compound, space group, case, functional, remark, result
"aqueous-phase rupture of the W–N linkage in WO2(OH)-NHWO2OH, a molecular model of surface-oxidised tungsten nitride, by H2O2 whose O–O bond stays unbroken", -, "explicit solvation by 3 further H2O, 1 mol dm⁻³ etchant, mechanism in which the metal first coordinates the new ligand", ωB97M-V/C-PCM//B3LYP-D4, "this method missed its lab check; the metal has fewer neighbors than in many solids, so may react far more easily than its film; the metal may hold too few waters; ωB97M-V's barriers on metals are below measured ones; forms with a further bridge, which can be much lower, were left out", "Gibbs energy barrier at 25 °C (largest rise from the reactants or any minimum reached first, even off the path) 35.1 kJ/mol; log10 of the Eyring rate per bond in s⁻¹ (25 °C, 1 mol/L of etchant) 6.7"
"dissociation of adsorbed SiH3CH3 into adsorbed SiH2CH3 and H on I-covered, Si-terminated tetragonal MoSi2(112) (5.6 I nm⁻²)", -, slab cell with a surface area of 1.24 nm², RPBE//rev-vdW-DF2, "not checked against measurements; the surface itself rearranges; the layer rearranges into a higher form than its reference, and a lower one may exist; the search may have missed a lower arrangement of the layer", reaction energy (each species adsorbed separately) 0.91 eV
hydroxylated m-ZrO2(-111) slab with 4.5 bridge-bonded OH per nm² of surface, -, "N atom (in C10H31N5Ta; bonded to H, 2 C and Ta; donating an H bond to O) of reacted Ta(NMe2)5 (turned into C10H31N5Ta (with H from the slab, on O)), at a coverage of 0.75/nm²", HSE06 ΔSCF on r2SCAN+rVV10 geometries, "its lab check passed, but had no case like this; other products may be lower", "core-level N 1s binding energy (from the vacuum level of the adsorbate-free surface, calibrated to one measured line) 404.30 eV"
reconstructed hydroxylated hexagonal La2O3(0001) (OH-terminated) with 7.5 OH/nm² replaced by Br, -, 1.20 nm² slab cell, r2SCAN+rVV10, "a rebuilt layer, which a real surface needn't reach", "mean Bader charge (added Br bonded to 4 La, with at least one of those over 0.6 Å above it) -0.77 e; mean Br-La bond length (added Br bonded to 4 La, with at least one of those over 0.6 Å above it) 3.295 Å"
Ru, #225, "[11-2] shear on (111) at fixed hydrostatic p = 4 GPa, other σij relaxed, σ and ε taken with respect to the unsheared state at p", r2SCAN meta-GGA, -, strain enthalpy (at 1.4% shear strain) 1.3 meV/atom; strain enthalpy (at 3.5% shear strain) 7.9 meV/atom; strain enthalpy (at 7% shear strain) 31.6 meV/atom
ZnSe (F-43m) with Li on 3.12% of the Zn sites (6.9×10²⁰ cm⁻³), -, "periodic array of neutral dopants, at the undoped r2SCAN lattice, no spin-orbit coupling", HSE06 on r2SCAN geometries, not checked against measurements, "band velocity relative to the undoped band's (corrected for the array's band folding, at the Fermi surface) 0.98; spectral weight kept by the unfolded band (at the Fermi surface) 97 %; share of the band on Li (at the Fermi surface) 0.5 %; share of the band on the replaced atom before doping (at the Fermi surface) 0.6 %"
Ru(CO)4 on Al-terminated RuAl(100) with 5.6 preadsorbed CH3 per nm², -, slab cell with a surface area of 1.07 nm², rev-vdW-DF2, "the layer rearranges into a higher form than its reference, and a lower one may exist", net Bader charge on the adsorbate -2.06 e; work function change on adsorption 0.38 eV; highest harmonic wavenumber of the adsorbate 2022 cm-1
initially adsorbate-free Mo(110) slab with S added at an areal density of 1.2 nm⁻², -, "recoil ejection of MoS from the surface, outward-normal kick to the whole MoS group incl. shared ligands, 10 Mo-Mo and 3 S-Mo bonds to the surface, Mo 1.66 Å below the highest atom, 0.84 nm² cell, 0 K, single trajectory at 10.77 eV recoil, departing fragment = kicked atoms plus ligands still attached, minus any that broke away", r2SCAN molecular dynamics, -, greatest force pulling the departing fragment back 5.31 eV/Å; rise of the departing fragment at the greatest force 0.81 Å
diamond cubic Si, #227, "complex formed by a substitutional tellurium dopant and a substitutional selenium dopant (Te_Si–Se_Si), total magnetic moment 0 μB for q = +2 and 1 μB for q = +1", HISS, such values missed their lab check, emission width at 0 K (electron capture at charge +2) 0.06 eV; emission width at 0 K (hole capture at charge +1) 0.07 eV
"homogeneous gas-phase step Cu(Me-amd) + H ⟶ Cu(CH3NC(CH3)NCH2) + H2, with Me-amd = N,N'-dimethylacetamidinate", -, "Me-amd: N,N'-dimethylacetamidinate", transition-state theory with Eckart tunneling on ωB97M-V//ωB97X-D3(BJ), "not checked against measurements; in ωB97M-V at 300 °C it's limited by collisions, so only an upper bound; overstated, as the saddle lies below the reactants", "log10 of the reaction probability per collision (100 °C, high-pressure limit) 0.0; log10 of the reaction probability per collision (200 °C, high-pressure limit) 0.0; log10 of the reaction probability per collision (300 °C, high-pressure limit) 0.0; log10 of the reaction probability per collision (400 °C, high-pressure limit) 0.0"
fluorinated (-111) surface of monoclinic HfO2 with 18.3 F atoms per nm², -, "C atom (bonded to 3 H and C; one of 2 alike) of intact adsorbed acetone, at a coverage of 0.76/nm²", r2SCAN on r2SCAN+rVV10 geometries, "the surface is metastable, as it has a lower form; a bond of the surface opens", "Bader charge of C (ground state) -0.09 e; Bader charge of C (with the core hole, counting its charge) -1.15 e; adsorbate's gain of Bader electrons with the core hole (which overstates the charge transfer) 0.10; range of the initial-state C 1s shifts over the like atoms (highest less lowest) 0.11 eV"
rutile SnO2, -, "osmium atom occupying a tin lattice site (Os_Sn), total magnetic moment 1 μB for q = +3 and 0 μB for q = +2", DD-r2SCAN, a lower electronic state was found; such values missed their lab check, emission width at 0 K (electron capture at charge +3) 0.46 eV
amorphous In-Zn-O with In:Zn = 5:1, -, "O atom (neighbours In at 2.06 Å (which has 5 O), In at 2.10 Å (5 O), In at 2.15 Å (6 O)), pristine structure from quench run 3", r2SCAN meta-GGA, not checked against measurements; a learned potential made the glass, initial-state O 1s binding-energy shift (relative to its element's mean in the defect-free film) -0.10 eV
amorphous InGaZnO_x (In/Ga/Zn molar ratio 1/4/1), -, "O atom (bonded to 1 In, 1 Ga and 2 Zn; 3.80 Å from the defect) at an O vacancy (charge 0; the missing O was bonded to 3 Ga; nearest metals Ga at 2.2 Å, Ga at 2.3 Å, Ga at 2.3 Å, Zn at 2.8 Å and Ga at 3.1 Å)", LAK on r2SCAN geometries, such values missed their lab check; a learned potential made the glass; includes a lasting rearrangement of the glass, quadrupole coupling C_Q of ¹⁷O -3.11 MHz
TiN(100) (clean surface), -, "N atom (in C4H12NSi; bonded to H, C and Si, and to Ti of the surface) of the adsorbed product of the step SiH2(NHtBu)2 → SiH2(NHtBu)* + NHtBu*, at a coverage of 0.86/nm²", r2SCAN on r2SCAN+rVV10 geometries, the program warned about the relaxation's electronic state; the product may have lower forms, Bader charge of N (ground state) -1.62 e
Ge dangling bond (backed by two Ge and one O) with added O near the interface of GeO2 on Ge(001), -, "d_int = 0.8 Å (in Ge, from interface #1)", r2SCAN meta-GGA, "one site in one model; the site was built around H, so may be tight; a lower structure may be missing; the passivant also bonds to other atoms; includes a wider rearrangement of the stack; not checked against measurements", binding energy (positive if bound) relative to a free O atom (charge +1 before and after) 5.28 eV; binding energy (positive if bound) relative to a free O atom (charge 0 before and after) 4.93 eV
otherwise clean GaSb(110), -, "reaction CH3* + H* → CH4(g) (recombinative desorption) at two bonded surface atoms (Ga-CH3 and Sb-H), 1.58 nm² cell", r2SCAN+rVV10, -, zero-point correction to the activation barrier -0.05 eV; zero-point correction to the reaction energy (to the separated products) 0.06 eV
molybdenum interstitial in amorphous SrTiO3, -, "energetically preferred site of each cell, arithmetic mean over cells", DD-PBE0 on r2SCAN geometries, not checked against measurements; a learned potential made the glass; charge or spin leaves the guest in some cells, transition level above valence band (+3/+2) 4.01 eV; transition level above valence band (+2/+1) 4.15 eV
clean GaAs(110), -, "reaction Te(C2H5)2(g) → TeC2H5* + C2H5* (dissociative adsorption; TeC2H5 goes to the Ga atom and C2H5 to the As atom) at two bonded surface atoms (bare Ga and bare As), 1.35 nm² cell", rev-vdW-DF2//r2SCAN+rVV10, r2SCAN+rVV10 missed its lab check on barriers, activation barrier (from the adsorbed state) 1.69 eV; transition-state energy (relative to the separated reactants) 0.46 eV; reverse barrier 1.82 eV
the reaction SiH2I2* → SiHI2* + H* on Si-terminated CoSi2(111) precovered with 6.3 I per nm², -, 1.12 nm² cell, harmonic transition-state theory on rev-vdW-DF2, this method missed its lab check on clean surfaces' barriers; the layer has a lower arrangement that the search missed, "log10 of the forward rate constant in s⁻¹ (200 °C) 4.5; log10 of the forward rate constant in s⁻¹ (300 °C) 6.1; log10 of the forward rate constant in s⁻¹ (400 °C) 7.2; log10 of the reaction probability per collision from the gas (300 °C, if the layer doesn't block it) -6.7"
"one Pb atom on free-standing monolayer 1T-SnS2 with two S vacancies, one in each face and as close as they can be", -, -, RPBE on r2SCAN+rVV10 geometries, not checked against measurements, barrier to pass through the sheet from its deepest site 1.53 eV
amorphous Ga-Zn-O with Ga:Zn = 2:1, -, "O atom (bonded to 2 Ga and 2 Zn; 2.74 Å from the defect) at an O vacancy holding one H (charge -1; as H on metal; the missing O was bonded to 3 Ga; nearest metals Ga at 1.5 Å, Ga at 1.7 Å, Ga at 2.1 Å, Zn at 3.6 Å and Ga at 3.6 Å)", LAK on r2SCAN geometries, such values missed their lab check; a learned potential made the glass; metals trap two of the electrons, quadrupole coupling C_Q of ¹⁷O 2.86 MHz
Zn on W's site in amorphous W2C, -, mean over sites, r2SCAN meta-GGA, not checked against measurements; a learned potential made the glass; only 1 site gave a value; sites were chosen for an easy hop of the host's atom, binding energy to a neighbouring W vacancy (positive if they attract) -1.17 eV; barrier to hop into a neighbouring W vacancy 0.64 eV; activation energy of the vacancy hop relative to W's own (barrier difference less binding) 0.79 eV
the reactant complex of the gas-phase protolysis Ta(CH3)(NH2)2Cl2 + NH3 → Ta(NH2)3Cl2 + CH4, -, singlet, ωB97X-D3(BJ), -, Ta-C distance (bond that the reaction breaks) 2.20 Å; Ta-C Mayer bond order (bond that the reaction breaks) 1.01; H-N distance (bond that the reaction breaks) 1.01 Å; H-N Mayer bond order (bond that the reaction breaks) 0.96; Ta-N distance (bond that the reaction forms) 2.36 Å; Ta-N Mayer bond order (bond that the reaction forms) 0.42
a-InGaZnO4 terminated by OH at an areal density of 6.9 nm⁻², -, "band of the antisymmetric deformation of CH3 bonded to Ga (2 modes per cell) at the reacting site after the step O-GaMe2* + H2O → O-GaMe(OH)* + CH4 (earlier: GaMe3 binds at O-H and loses Me as CH4), 1.2 nm² per periodic cell", r2SCAN+rVV10, "such values missed their lab check in r2SCAN+rVV10; one small patch, and a learned potential made the glass; the product may have lower forms", harmonic wavenumber (intensity-weighted mean) 1451 cm-1; harmonic wavenumber with D in place of H 1048 cm-1
OH-terminated α-cristobalite SiO2(101) with 4.9 single Si-OH groups per nm², -, "band of the Hf-O stretch of OH bonded to Hf (mixed with the bend of OH bonded to Hf; the higher in wavenumber of 2 such; one mode per cell) at the reacting site before the step Hf-O-H* + ZrCl4 → Hf-O-ZrCl3* + HCl (earlier: HfCl4 binds at O-H and loses Cl as HCl, then H2O replaces the grafted group's Cl with OH, releasing HCl (three times)), 1.6 nm² per periodic cell", r2SCAN+rVV10, -, mean length of the stretching bonds 1.987 Å; Cartesian force constant between the bond's two atoms (along the bond) 17.2 eV/Å²
an adlayer of BH on Ir(100), -, 1.19 nm² cell, optB88-vdW//rev-vdW-DF2, at best metastable in rev-vdW-DF2, "mean formation energy per adsorbate (23.5 per nm², against BH3(g) and H2(g)) -1.41 eV"
aqueous-phase Ge–H bond scission in GeH3-H by water (aided by H3PO4), -, "reactants plus 3 explicit H2O, etchant conc. 1 M, direct non-adduct route", r2SCAN-D4/SMD//B3LYP-D4, this method missed its lab check, "Gibbs energy of the reactant complex relative to the separated reactants (25 °C) 31.6 kJ/mol; Gibbs energy of the transition state relative to the separated reactants (Ge-O forms, Ge-H breaks and 2 H transfers, 25 °C) 149.4 kJ/mol; Gibbs energy of the product complex relative to the separated reactants (25 °C) 18.8 kJ/mol"
amorphous Ga-Zn-O with Ga:Zn = 1:5, -, "Zn atom (bonded to 4 O and 1 H; to 4 O without the defect; 2.24 Å from the defect) at interstitial H (charge -1; as H on metal; nearest metals Zn at 1.7 Å, Ga at 1.8 Å, Zn at 2.2 Å, Zn at 3.0 Å and Zn at 3.1 Å)", r2SCAN meta-GGA, "such values missed their lab check; a learned potential made the glass; usually not the lowest form at this charge; the sign means little, as η is near 1", quadrupole coupling C_Q of ⁶⁷Zn 18.3 MHz; field-gradient asymmetry η 0.95
H-covered Ge(110) with one adatom bound to each topmost Ge, -, "etch step Br2(g) → Br (on a further Ge and a further Ge) + Br (on a further H), with the surface's Ge-Ge and Ge-H parted, which frees HBr (the first reaction of Br2 near the Ge-Ge back bond of (*Ge)(*GeH)2GeH), A_cell = 1.36 nm²", transition-state theory on rev-vdW-DF2//r2SCAN+rVV10, r2SCAN+rVV10 missed its lab check on barriers; another bond may react more easily, "log10 of the rate of crossing the barrier in s⁻¹ (from the gas at 1 Torr, per free site, 25 °C) -1.1; log10 of the rate of crossing the barrier in s⁻¹ (from the gas at 1 Torr, per free site, 250 °C) 0.1; log10 of the rate of crossing the barrier in s⁻¹ (from the gas at 1 Torr, per free site, 600 °C) 0.9; log10 of the rate constant of crossing the barrier in s⁻¹ (from the adsorbed state, 25 °C) 2.8; log10 of the rate constant of crossing the barrier in s⁻¹ (from the adsorbed state, 250 °C) 6.7; log10 of the rate constant of crossing the barrier in s⁻¹ (from the adsorbed state, 600 °C) 8.8"
amorphous InGaZnO_x (In/Ga/Zn molar ratio 1/2/1), -, "O atom (bonded to 1 In, 1 Ga and 1 Zn; 3.12 Å from the defect) at interstitial H (charge -1; as H on metal; nearest metals Zn at 1.7 Å, Ga at 1.9 Å, Zn at 2.4 Å, Ga at 2.5 Å and In at 3.4 Å)", r2SCAN meta-GGA, such values missed their lab check; a learned potential made the glass; usually not the lowest form at this charge, quadrupole coupling C_Q of ¹⁷O -3.67 MHz; field-gradient asymmetry η 0.73
free-standing (-111) slab of monoclinic (P21/c) ZrO2 with 6 cation layers, -, "H2O-covered faces (2 per face), doped with 2 Y on Zr sites and 1 O vacancy per 44 Å² cell, dopants at the film center", r2SCAN on r2SCAN+rVV10 geometries, not checked against measurements, solution energy (taking up bixbyite Y2O3 and giving off monoclinic ZrO2) 0.704 eV per Y